First-principles data

When the band of the O-H stretch of weakly hydrogen-bonded OH bonded to Si (one mode per cell) on OH-terminated amorphous SiO2 (4.1 OH nm⁻²) (in-plane cell area of 1.5 nm²) is calculated with DFT-PBEsol (remark: not checked against measurements; one small patch, and a learned potential made the glass; rough, from few k-points), the infrared intensity (per cell, summed over both in-plane directions) is 280 km/mol.
When the band of the bend of CH bonded to two C (mixed with the skeletal bend at CH bonded to two C; skeletal bend at C bonded to two C and N; the 9th highest in wavenumber of 9 such; one mode per cell) at the reacting site after the step OH* + aniline → NHPh* + H2O on hydroxylated m-HfO2(-111) (2.3 terminal OH and 2.3 μ-OH per nm²) (in-plane cell area of 1.3 nm²) is calculated with rev-vdW-DF2 (remark: not checked against measurements; the product may have lower forms), the infrared intensity (per cell, field normal to the surface) is 3.9 km/mol.
When the band of the symmetric Si-H stretch of SiH2 bonded to C and Si (one mode per cell) at the reacting site after the step Si2H6(g) → Si2H5* + H* (at the two atoms of one dimer (bare Si and bare C)) on adsorbate-free Si(001)-(2x1) (in-plane cell area of 2.4 nm²) is calculated with DFT-PBEsol (remark: not checked against measurements; the product may have lower forms), the infrared intensity (per cell, field normal to the surface) is 7.2 km/mol.
When the band of the symmetric N-H stretch of NH2 bonded to Mo (one mode per cell) at the reacting site after the step N-MoF5* + NH3 → N-MoF4(NH2)* + HF (earlier: MoF6 binds at N-H and loses F as HF; one surface proton had also moved) on (0001) surface of β-Si3N4 bearing 6.0 NH2 and 6.0 NH per square nanometer (in-plane cell area of 1.5 nm²) is calculated with rev-vdW-DF2 (remark: not checked against measurements; the product may have lower forms), the infrared intensity (per cell, field normal to the surface) is 13 km/mol.